DFT results

r2SCAN meta-GGA gives AuGe2Th6 (space group I4/mcm) a theoretical energy band gap of 0.00 eV.